Calculated properties

According to TPSS, ScAlN$_{2}$ (11-20) in P3m1, trigonal (10.0 Å thin film) has an ionisation energy of 4.15 eV.
According to DFT (PBEsol), a 2D sheet of WS$_{2}$ has an ionisation energy of 5.74 eV.
According to DFT (PBEsol), the (11-20) surface of Li2NbBiO6 in R-3 (7.8 Å film) has an ionisation energy of 7.04 eV.
According to r2SCAN+D3(BJ), a sheet of Sb2S3 in R-3m (1 layer) has an ionisation energy of 5.95 eV.
According to revPBE, a (001) film of PbSe (about 9 Å thick) has an ionisation energy of 4.39 eV.
At the DFT-LDA level, a 2D sheet of InS in R3m, rhombohedral (layer count 2) shows an ionisation energy of 6.16 eV.
At the revPBE level, InAl$_{4}$Sb$_{5}$ (11-20) in R3m, rhombohedral (4.5 Å thin film) shows an ionisation energy of 4.85 eV.
According to DFT (PBE), rhombohedral LiNbO$_{3}$ (11-20) in R3c, rhombohedral (7.7 Å thin film) has an ionisation energy of 7.17 eV.
According to PBE+D3(BJ), a 2D sheet of HfZr$_{2}$Se$_{6}$ in C2/m, monoclinic (1-layer) has an ionisation energy of 5.50 eV.
At the DFT (PBE) level, Zn$_{5}$S$_{2}$Se$_{2}$Te (11-20) in R3m, rhombohedral (6.0 Å thin film) shows an ionisation energy of 5.52 eV.
According to AM05, SnGeO$_{4}$ (001) in P-42$_{1}$m, tetragonal (6.1 Å thin film) has an ionisation energy of 7.67 eV.
According to DFT (PBEsol), the (010) surface of AlBN2 in Cm (5.4 Å film) has an ionisation energy of 5.13 eV.
At the DFT-LDA level, a sheet of ZrSn3Se8 in P-3m1 (2 layers) shows an ionisation energy of 6.19 eV.
At the PBE+D3 level, phenacite-type Ge$_{3}$N$_{4}$ (0001) (7.7 Å thin film) shows an ionisation energy of 5.94 eV.
At the PW91 level, ZnSnAsSb (11-20) in R3m, rhombohedral (10.6 Å thin film) shows an ionisation energy of 4.79 eV.
According to rev-vdW-DF2, a 2D sheet of SnSb$_{2}$Te$_{4}$ in R-3m, rhombohedral (layer count 2) has an ionisation energy of 4.87 eV.
According to DFT (PBEsol), Cd$_{5}$S$_{2}$SeTe$_{2}$ (11-20) in R3m, rhombohedral (4.3 Å thin film) has an ionisation energy of 5.67 eV.
At the r2SCAN meta-GGA level, C (111) in Fd-3m, cubic (16.5 Å film with H-terminated surfaces) shows an ionisation energy of 3.46 eV.
According to MS2, a (100)-cut slab of RbAuS (approx. thickness 10 Å, Tl instead of the outermost Au) has an ionisation energy of 4.61 eV.
At the DFT-LDA level, a 2D sheet of SbAsI$_{6}$ in R3, rhombohedral (1-layer) shows an ionisation energy of 6.00 eV.
According to PBEsol+D3(BJ), the (100) surface of SnSiO4 in P-421m (4.5 Å film) has an ionisation energy of 7.97 eV.
Experiment gives GaSb (F-43m) an ionisation energy of 4.91 eV. According to DFT (PBEsol), 2H-GaSb (10-10) (3.7 Å thin film) has an ionisation energy of 4.95 eV.
At the r2SCAN+D3(BJ) level, a 2D sheet of beta-ZrNCl (1-layer) shows an ionisation energy of 6.92 eV.
At the DFT-LDA level, a 2D sheet of WTe$_{2}$ in R3m, rhombohedral (layer count 3) (remark: doubtful) shows an ionisation energy of 4.81 eV.
According to DFT-LDA, a 2D sheet of PtS$_{2}$ in P-3m1, trigonal (layer count 3) has an ionisation energy of 5.61 eV.
At the DFT (PBE) level, Sn$_{2}$PbSeTe$_{2}$ (11-20) in P3m1, trigonal (4.4 Å thin film) shows an ionisation energy of 4.47 eV.
At the HSE06@PBE level, antifluorite Na$_{2}$S (110) (13.9 Å thin film) shows an ionisation energy of 5.32 eV.
According to DFT (PBEsol), Al$_{4}$P$_{3}$As (11-20) in R3m, rhombohedral (7.8 Å thin film) has an ionisation energy of 5.65 eV.
In the lab, MgO (Fm-3m) shows an ionisation energy of 9.1 eV (UPS). At the r2SCAN meta-GGA level, MgO (110) (6.0 Å thin film) shows an ionisation energy of 4.90 eV.
According to HSE06@PBE, GaAlPSb (11-20) in R3m, rhombohedral (4.1 Å thin film) has an ionisation energy of 5.71 eV.
At the DFT (PBEsol) level, the (11-20) surface of In5P4Sb in R3m (6.4 Å film) shows an ionisation energy of 5.08 eV.
According to DFT (PBE), Br replacing S (site 2 of 3) in a sheet of W$_{2}$MoS$_{3}$Se$_{3}$ (1 out of 9) has an ionisation energy of 3.92 eV.